formula  space group  case  method  remark  result
monoclinic HfO2  -  cobalt on the hafnium site, charge 0, spin 5/2, about C1 symmetry, nucleus: O with 1 Co at 1.85 Å and 2 Hf at 2.09 to 2.16 Å, 1.85 Å from the atom with the most spin  hybrid DFT (HSE06)  a lower, rearranged state exists  p-orbital spin population in the atom's PAW sphere 0.262 electrons
ferroelectric orthorhombic (Pca2_1) HfO2 with 1.56% uncompensated oxygen vacancies (per O site)  -  stress-free Hf32O63 cell, monodomain, 1 = long axis, 3 = polarization direction with fluorite as the nonpolar reference  r²SCAN+rVV10  -  frozen-ion piezoelectric stress coefficient e33 0.63 C/m2; e33 (internal-strain contribution) -2.15 C/m2; clamped-ion elastic constant C33 447 GPa
neutral Si atom interacting with a neutral Mn atom in vacuum  -  lowest-energy state found, with respect to the isolated atoms  scalar-relativistic ωB97M-V  not checked against measurements  interaction energy at a separation of 1.6 Å 3.684 eV; interaction energy at a separation of 1.8 Å 0.555 eV; interaction energy at a separation of 2 Å -0.810 eV
Mo(110) (clean surface)  -  C atom (bonded to 2 H and 2 C; 4.2 Å above the adsorbate-free surface's top heavy atom) of intact adsorbed HexSH, adsorption density 0.89 nm⁻²  RPBE ΔSCF on r²SCAN+rVV10 geometries  its lab check passed, but had no case like this; at best metastable, as a reacted form is lower; the hole is probably overscreened in this small cell; a charge-transfer final state, so the main line may lie higher  binding energy of the C 1s photoemission line (zero at the Fermi level, calibrated using one measured line) 285.62 eV
zinc-blende GaAs  F-43m  interstitial Fe, charge +1, 3 unpaired electrons, no free-carrier scattering, 1e20 defects/cm³  r²SCAN + T-matrix and Boltzmann transport  this method missed its lab check on dopants that give free carriers; the defect's scattering is probably a little low; leaves out scattering by the defect's spin or reorientation  average defect scattering rate of 0.5 THz phonons from the force-constant difference alone 0.054 ns⁻¹; average defect scattering rate of 1 THz phonons from the force-constant difference alone 1.6 ns⁻¹; average defect scattering rate of 1.5 THz phonons from the force-constant difference alone 50 ns⁻¹; average defect scattering rate of 2 THz phonons from the force-constant difference alone 53 ns⁻¹; average defect scattering rate of 3 THz phonons from the force-constant difference alone 30 ns⁻¹; average defect scattering rate of 4 THz phonons from the force-constant difference alone 22 ns⁻¹
bare Ru(0001)  -  reaction TiBr4 → TiBr3* + Br*, 1.01 nm² cell  r²SCAN+rVV10  other bonds change too  d_TS(Ti–Br) of the bond cleaved in the reaction 3.11 Å; lower bound on the imaginary frequency of the transition state 56 cm-1; zero-point energy correction to the transition-state energy relative to the separated reactants -0.01 eV
NiAl bicrystal (CsCl structure type) with Ni atoms replaced by Cu at its Σ9 (221)[1-10] symmetric tilt boundary  -  solute coverage 1.35 atoms/nm²  DFT (r2SCAN)  not checked against measurements; a lower structure may exist  segregation energy from the same sort of site in bulk NiAl (negative if bound) at the most stable site -0.36 eV
a single Ni adatom on Si(100)-(2×1), with one Cl on each dimer atom  -  -  transition-state theory on PBEsol with r²SCAN+rVV10's prefactor  the same calculation in r2SCAN+rVV10 missed its lab check on barriers; it lies within the top layers, so is no ordinary adatom  site-to-site jump frequency per path along the second-easiest direction at 25 °C 1.6e-13 s⁻¹; site-to-site jump frequency per path along the second-easiest direction at 100 °C 2.2e-08 s⁻¹; site-to-site jump frequency per path along the second-easiest direction at 250 °C 0.016 s⁻¹; site-to-site jump frequency per path along the second-easiest direction at 400 °C 28 s⁻¹
rhombohedral Al5Mo  R-3c  antisite molybdenum on the aluminum sublattice, Al 18e site  DFT (r2SCAN)  -  point-defect relaxation volume from a 192-site supercell calculation 1.9 Å³; shortest defect–Al distance 2.61 Å; off-centre displacement of the Mo defect atom from its site 0.18 Å
amorphous InGaZnO4  -  O atom (bonded to 2 In, 1 Ga and 1 Zn; to 2 In and 2 Ga without the defect; 2.44 Å from the defect) at an O vacancy holding two H (charge 0; as two H on metals; the missing O was bonded to 1 In and 2 Ga; nearest metals Ga at 2.0 Å, Ga at 2.0 Å, In at 2.4 Å, Zn at 2.9 Å and Zn at 3.0 Å)  DFT (r2SCAN)  not checked against measurements; a learned potential made the glass; with the core hole its sign may differ  initial-state O 1s core-level binding energy shift relative to the O average in the defect-free film 0.20 eV; change in the atom's initial-state O 1s binding energy on introducing the defect 0.22 eV
bare W(110) slab  -  reaction Mo(NMe2)4 → Mo(NMe2)3* + NMe2* (Mo(NMe2)4 = tetrakis(dimethylamido)molybdenum) at a full inhibitor layer of butanethiol (bound by BuSH → C4H9* + S* + ½ H2; 2.7 per nm²), 1.48 nm² supercell, gas pressure 10 Pa  transition-state theory on rev-vdW-DF2//r²SCAN+rVV10  not checked against measurements; an unconfirmed saddle; the inhibitors move aside, over an unknown barrier; with estimated vibrations  log10[k(250 °C)/s⁻¹] for the adsorbed precursor state reacting -7.1
polar o-ZrO2 with 6.25% of the cations replaced by Bi and 1.56% of the O sites left vacant as compensation  -  unstressed, one Zr30Bi2O63 SQS, uniform polarization inversion, polar → tetragonal → reversed polar  DFT-PBEsol  the same calculation in r2SCAN+rVV10 missed its lab check; real films switch at far lower fields  forward-switching intrinsic E_c, from the steepest gradient of the energy–polarization path 9.5 MV/cm; homogeneous-switching coercive field from the path's steepest slope, backward 4.6 MV/cm
amorphous Ga-Zn oxide (Ga:Zn = 1:5)  -  random atom, defect-free  LAK ΔSCF on r²SCAN geometries  not checked against measurements; a learned potential made the glass  mean Ga 2p core-level binding-energy shift over 4 sites (relative to the Ga mean in the defect-free film) -0.08 eV; minimum ΔE_B(Ga 2p) over 4 sites, referenced to the mean for Ga in the defect-free film -0.30 eV; E_b(Ga 2p, highest of 4 sites) − E_b(Ga 2p, defect-free film mean) 0.10 eV; 1σ spread of the Ga 2p core-level binding-energy shift over 4 sites 0.20 eV; mean O 1s core-level binding-energy shift over 16 sites (relative to the O mean in the defect-free film) 0.14 eV; minimum ΔE_B(O 1s) over 16 sites, referenced to the mean for O in the defect-free film -0.29 eV
the sublimation Zr2(C8H13O3)2(OiPr)6(s) → Zr2(C8H13O3)2(OiPr)6(g) (C8H13O3 has SMILES CC([O-])=CC(=O)OC(C)(C)C)  -  molecular crystal, space group P-1, 2 formula units per primitive cell  r²SCAN-D4//rev-vdW-DF2  the same calculation in rev-vdW-DF2 missed its lab check on differences between like compounds  magnitude of the static lattice energy (vibrations neglected) 158.2 kJ/mol; enthalpy change on sublimation at 298 K 155.2 kJ/mol; D4 dispersion contribution to the static sublimation energy 116.7 kJ/mol
gaseous IrFCl⁻  -  triplet, anion of: chlorofluoroiridium  ωB97X-D3(BJ)  -  net Hirshfeld charge on the Ir atom -0.26 e; net Hirshfeld charge on the F atom -0.36 e; net Hirshfeld charge on the Cl atom -0.38 e; Ir Hirshfeld spin population 1.74; F Hirshfeld spin population 0.12; Cl Hirshfeld spin population 0.14
CH2C(CH2)NH* → CH2C(CH2)N* + H* on the Si-terminated CoSi2(111) surface  -  -  harmonic transition-state theory on RPBE//rev-vdW-DF2  -  decadic logarithm of the forward rate coefficient in s⁻¹ at 200 °C 3.4; decadic logarithm of the forward rate coefficient in s⁻¹ at 300 °C 5.1; decadic logarithm of the forward rate coefficient in s⁻¹ at 400 °C 6.2; 300 °C reverse rate constant per site at unit coverages, log10(k/s⁻¹) 5.6
cubic CoAl  Pm-3m  sulfur trapped by the aluminum vacancy, S coordination: 8 Co + 6 Al  DFT (r2SCAN)  run without spin, though r2SCAN would give the crystal moments  net Bader charge of sulfur -0.81 e; V_Bader(S) 13.4 Å³
the Σ15 (5-12)[11-2] symmetric tilt grain boundary in CsCl-type RuAl  -  -  DFT-PBEsol  not checked against measurements  ideal work of separation 4.02 J m⁻²
clean (100)-oriented TiN surface  -  reaction RuCp2 → C10H9Ru* + H* (by C-H scission, with the H going to the surface's N; RuCp2 = bis(cyclopentadienyl)ruthenium) at a full inhibitor layer of acetylacetone (enol) (bound by Hacac → C5H7O2* + ½ H2; 3.4 per nm²), less one molecule per cell,, slab cell with a surface area of 1.78 nm²  optB88-vdW//r²SCAN+rVV10  not checked against measurements  ΔE‡ relative to the separated reactants 1.82 eV; activation energy from the adsorbed state 2.50 eV; ΔE_TS = E_TS(with inhibitor) − E_TS(without inhibitor), best site on each surface 1.51 eV; final-state energy with products adsorbed, relative to reactants at infinite separation 1.38 eV
3C-SiC  F-43m  lead on the carbon site, Δμ_i = 0 for all elements, relative to the elemental phases  r²SCAN with HSE06 band edges  not converged with the cell's size; not checked against measurements  midgap formation energy 9.64 eV; most stable charge state with the Fermi level at midgap 1 e
O vacancy near the o-Hf0.5Zr0.5O2(100)/a-SiO2 interface  -  o-Hf0.5Zr0.5O2, 1.8 Å from interface 2, 1×Hf + 2×Zr coordination  hybrid DFT (HSE06)  one site in one model; a metastable level; this method missed its lab check  thermodynamic charge-state transition energy (-1/-2) measured from the valence band top of amorphous SiO2 5.34 eV; separation between the amorphous SiO2 conduction-band edge and the -1/-2 trap level, E_C − E_t 2.13 eV
wurtzite AlN alloyed with Sc at 16.7% of the cation sites  -  (0001) film, ε_xx = ε_yy = +2%, single SQS cell (Al40Sc8N48)  DFT-PBEsol  not checked against measurements  unit-cell dimension a 3.251 Å; c-axis length 4.894 Å
inward diffusion of B at the Ru/Si-terminated CsCl-type RuSi(110) surface  -  1.4 B nm⁻², initial state: lowest-energy site ≤ 2.15 Å deep, final state: lowest-energy site 2.15–4.3 Å deep  rev-vdW-DF2 + harmonic transition-state theory  not checked against measurements; a host atom moved far off its site  decadic logarithm of the 200 °C rate coefficient in s⁻¹ -16.9; decadic logarithm of the 300 °C rate coefficient in s⁻¹ -11.8; decadic logarithm of the 400 °C rate coefficient in s⁻¹ -8.2
rhombohedral BaTiO3  -  copper on the barium site  hybrid DFT (HSE06)  less sure for a partly filled d or f shell; the host's gap is unsure; this method missed its lab check  donor level (+/0) above E_v 1.36 eV; donor level (+/0) below E_c 2.93 eV; acceptor level (0/−) above E_v 2.68 eV; acceptor level (0/−) below E_c 1.61 eV
hydrolysis of the Si–O bond in the SiO2 cluster model Si(OH)3-OSi(OH)3 by H2O in aqueous solution  -  no further explicit waters, etchant at 1 mol/L, associative path  ωB97M-V/SMD//B3LYP-D4  this method missed its lab check  gas-phase electronic contribution to ΔG‡ at 25 °C 105.5 kJ/mol; ΔΔG‡_solv (continuum model, 25 °C) -8.2 kJ/mol; zero-point vibrational energy (ZPVE) contribution to the Gibbs energy of activation at 25 °C 9.2 kJ/mol; ΔH_therm contribution to ΔG‡(25 °C) -5.6 kJ/mol; entropic component of the activation free energy (−TΔS, 25 °C) 34.2 kJ/mol
aqueous-phase scission of the silicon–oxygen bond in Si(OSiH3)2(OH)-OH (a molecular model for SiO2) by the HF2⁻ ion  -  microsolvated by 3 extra waters, 1 mol/L etchant, associative route  LC-ωPBE-D3(BJ)/SMD//B3LYP-D4  this method missed its lab check; in ωB97M-V/SMD it lies below a neighboring minimum, so is no barrier from that side  G_rel of the 3rd TS (Si-O bond-breaking step, T = 25 °C, zero at isolated reactants) 37.4 kJ/mol
wurtzite AlN alloyed with Y at 4.17% of the cation sites  -  relaxed lattice parameters and positions (zero stress), one Al46Y2N48 SQS, no configurational averaging  DFT (r2SCAN)  the same calculation in r2SCAN+rVV10 missed its lab check  electromechanical coupling coefficient k_t² 7.3 %
a regular Si-O bond near the interface of SiO2 on the polar faces of GaN  -  1.3 Å into the amorphous SiO2 from interface 1, the Ga face, (0001), of GaN against SiO2, total charge 0, reaction: Si-O + H2O → Si-OH + H-O  HISS  one path at one site in one model; an end point may not be fully relaxed; more than one step, with one saddle converged; not checked against measurements  transition-state energy relative to the isolated neutral site and gas-phase H2O 0.79 eV
Cu(111) (clean surface)  -  I atom (bonded to 3 Cu of the surface; one of 3 alike) of reacted SiI4 (split into ISi (on Cu) and 3 × I (on Cu)), adsorption density 1.14 nm⁻²  r²SCAN ΔSCF on r²SCAN+rVV10 geometries  not checked against measurements; other products may be lower  I 3d5/2 XPS chemical shift referenced to I bonded to Si in the free SiI4 molecule after addition of the adsorbate-free surface's work function -2.34 eV; I 3d5/2 XPS shift due to initial-state effects, relative to Si-bound I in SiI4 vapor, after adding the work function of the surface without adsorbate 0.25 eV; final-state contribution to the I 3d5/2 core-level shift relative to I bonded to Si in gas-phase SiI4, with the work function of the adsorbate-free surface added -2.59 eV
fluorine interstitial (F_i) in a-In-Ga-Zn-O with In:Ga:Zn = 4:1:1  -  site where it relaxes to a fluoride ion in the -1 charge state, F coordinated to two In (2.18, 2.20 Å) and one Zn (2.23 Å), Fermi level at the CBM, referenced to ½F2  HSE06 (relaxed in HSE06)  a learned potential made the glass; not checked against measurements; one site in one model  E_form, charge state -1 -3.11 eV
m-phase HfO2 (P21/c) with a titanium content of 6.25% of all cations  -  -1% biaxial strain relative to the polar phase's (111) plane, lowest-energy orientation for this phase, one Hf30Ti2O64 SQS cell  DFT (r2SCAN)  not checked against measurements; the monoclinic phase is strongly distorted  total energy relative to the ferroelectric orthorhombic (Pca2_1) film -5.7 meV per formula unit
gaseous SiEt  -  name: ethylsilicon  binary-encounter-Bethe (BEB) theory on Hartree-Fock orbitals with an ωB97M-V threshold  not checked against measurements  electron-impact TICS at 50 eV 9.73 Å²; electron-impact TICS at 70 eV 9.80 Å²; electron-impact TICS at 100 eV 9.15 Å²; electron-impact TICS at 200 eV 6.86 Å²; electron-impact TICS at 500 eV 3.85 Å²; electron-impact TICS at 1000 eV 2.30 Å²